First-principles data

## orthorhombic zirconium monosilicide (Pnma), in the TiSi lattice
DFT-PBE results
electronic DOS in a window of about ±0.2 eV centered on the Fermi energy: 0.218 states/eV per atom

## hexagonal LaRu3Si2 (P6/mmm)
PBE+rVV10L results
electronic DOS in a window of about ±0.2 eV centered on the Fermi energy: 0.935 states/eV per atom